DFT results

CdZn3Te4 (cadmium zinc telluride) in #115; r2SCAN+rVV10; calculated band gap 1.58 eV
InAl4Sb5 (indium aluminum antimonide) in #44; HSE06; calculated band gap 1.60 eV
SrGe(BO3)2 in #148; DD-r2SCANH with spin-orbit coupling; calculated band gap 8.48 eV
Al2BiP (aluminum bismuth phosphide) in #122; DD-r2SCANH with spin-orbit coupling; calculated band gap 1.31 eV
GdLu3O6 (gadolinium lutetium oxide) in #73; r2SCAN; calculated band gap 3.87 eV
Zr12Si4CO32 in #1, treated as non-magnetic; r2SCAN; calculated band gap 1.66 eV
ScAsTe in #62; HSE06; calculated band gap 0.00 eV
Cs3Bi7Se12 (cesium bismuth selenide) in #8; HSE06; calculated band gap 1.16 eV
Cs-Au compound Cs4Au in #65; r2SCAN+rVV10; calculated band gap 0.00 eV
BiF4 (bismuth fluoride) in #141; HSE06; calculated band gap 0.00 eV
Ga16SbAs11P4 in #121; r2SCANh; calculated band gap 1.62 eV
CdAl4As4S in R3m; DD-RSH-CAM with spin-orbit coupling; calculated band gap 2.34 eV